MoTc (Pm-3m) was studied in r²SCAN, where its square root of the Fermi-surface average of v_F² equals 6.47 10⁵ m/s, its plasma frequency ωp along a equals 8.79 eV, its ħω_p,b equals 8.79 eV and its c-axis plasma energy ħω_p equals 8.79 eV.
Sc3Cu2Ga (P-3m1) was studied in r²SCAN, where its square root of the Fermi-surface average of v_F² equals 3.98 10⁵ m/s, its plasma frequency ωp along a equals 4.40 eV, its ħω_p,b equals 4.40 eV and its c-axis plasma energy ħω_p equals 3.75 eV.
Within r²SCAN, TiAl3-type Ga3Ta is found to have a square root of the Fermi-surface average of v_F² of 4.56 10⁵ m/s, a plasma frequency ωp along a of 2.36 eV, a ħω_p,b of 2.36 eV and a c-axis plasma energy ħω_p of 2.41 eV.
orthorhombic Al2ZnPt5 (Cmmm) was studied in r²SCAN, where its square root of the Fermi-surface average of v_F² equals 6.08 10⁵ m/s, its plasma frequency ωp along a equals 3.58 eV, its ħω_p,b equals 2.76 eV and its c-axis plasma energy ħω_p equals 2.78 eV.
cubic TiO (Fm-3m) was studied in r²SCAN, where its square root of the Fermi-surface average of v_F² equals 4.77 10⁵ m/s, its plasma frequency ωp along a equals 5.64 eV, its ħω_p,b equals 5.64 eV and its c-axis plasma energy ħω_p equals 5.64 eV.
Within r²SCAN, tetragonal Nb4RbO5F (P4/mmm) is found to have a square root of the Fermi-surface average of v_F² of 4.38 10⁵ m/s.
tetragonal Nb2Te (P4/nmm) was studied in r²SCAN, where its square root of the Fermi-surface average of v_F² equals 2.52 10⁵ m/s, its plasma frequency ωp along a equals 2.74 eV, its ħω_p,b equals 2.74 eV, its c-axis plasma energy ħω_p equals 1.81 eV and its average plasma frequency parallel to the layers calculated with r2SCAN equals 2.74 eV.
cubic PdSc (Pm-3m) was studied in r²SCAN, where its square root of the Fermi-surface average of v_F² equals 7.29 10⁵ m/s, its plasma frequency ωp along a equals 6.82 eV, its ħω_p,b equals 6.82 eV and its c-axis plasma energy ħω_p equals 6.82 eV.
Within r²SCAN, Nb3Se2 (I4/mmm) is found to have a square root of the Fermi-surface average of v_F² of 6.09 10⁵ m/s, a plasma frequency ωp along a of 4.94 eV, a ħω_p,b of 4.94 eV, a c-axis plasma energy ħω_p of 1.63 eV and an average plasma frequency parallel to the layers calculated with r2SCAN of 4.94 eV.
Within r²SCAN, rhombohedral Ga3Ni4Si (R3) is found to have a square root of the Fermi-surface average of v_F² of 5.81 10⁵ m/s, a plasma frequency ωp along a of 4.15 eV, a ħω_p,b of 4.15 eV and a c-axis plasma energy ħω_p of 4.29 eV.
Within r²SCAN, rhombohedral Zr2PS (R3m) is found to have a square root of the Fermi-surface average of v_F² of 4.29 10⁵ m/s, a plasma frequency ωp along a of 4.02 eV, a ħω_p,b of 4.02 eV and a c-axis plasma energy ħω_p of 4.63 eV.
Within r²SCAN, orthorhombic Pt2YSi (Pnma) is found to have a square root of the Fermi-surface average of v_F² of 3.72 10⁵ m/s, a plasma frequency ωp along a of 2.29 eV, a ħω_p,b of 3.07 eV and a c-axis plasma energy ħω_p of 2.99 eV.